Simulation summary

HSE06 run on Bi3O4Cl (P4/mmm) finished: calculated band gap = 1.96 eV [experiment: Bi3O4Cl (phase not stated): optical gap = 2.79 eV (powder)]
G0W0@r²SCAN run on spinel Sc₂CdS₄ finished: minimum over k of E_c(k) − E_v(k) in r2SCAN-based G0W0 = 2.45 eV, direct QP gap minus fundamental QP gap (G_0W_0 from r2SCAN) = 0.00 eV [experiment: optical gap = 2.3 eV (spinel, optical absorption)]